First-principles data

Task: estimate the r²SCAN+rVV10 result for the reaction O-H* + MoO2Cl2 → O-MoO2Cl* + HCl at a full inhibitor layer of bis(dimethylamino)dimethylsilane (bound by SiMe2(NMe2)2 + H* → SiC4H12N* + C2H7N; 0.7 per nm²) on methylated a-SiO₂ (SiOCH model) with 2.8 Si-CH₃ and 1.4 OH per nm² (supercell area of 1.45 nm²) (remark: one patch of a glass that a learned potential made; the slab may have a lower form).
Answer: Bader net atomic charge of the reacting O at the saddle point -1.43 e, Bader net atomic charge of the reacting H at the saddle point 0.50 e, Bader net atomic charge of the reacting Mo at the saddle point 2.55 e and Bader net atomic charge of the reacting Cl at the saddle point -0.52 e